Simulation summary

Compound  Symmetry  Case  Functional  Surface formation energy [J/m^2]
FeCo₆Ni₂  Immm  (110) slab, 9.3-Å-thick slab  SevenNet-l3i5 (machine-learned potential)  2.7
Ag4Cu  P4/nmm  (100) surface, 7.1 Å film  r2SCAN meta-GGA  1.1
In₂SnSe  I4̄2d  (110) slab, 6.7-Å-thick slab  PET-OMat-S+D3(BJ) (machine-learned potential)  0.4
Rb4KF5  I4/mmm  (100) surface, 3.9 Å film  r2SCAN meta-GGA  0.3